| crystal | space group | method | result |
|---|---|---|---|
| In4AlSb5 | R-3m | HSE06 | density of states within about 0.2 eV of the Fermi level 0.537 states/eV per atom |
| In4Al2N5P | P3m1 | HSE06 | density of states within about 0.4 eV of the Fermi level 0.046 states/eV per atom |
| CsMgIrCl6 | P312 | SCAN+rVV10 | volume 29.3 Å³ per atom |
| Na2PtS2 | Immm | PET-OMAD-S+D3(BJ) (machine-learned potential) | bulk modulus 50 GPa |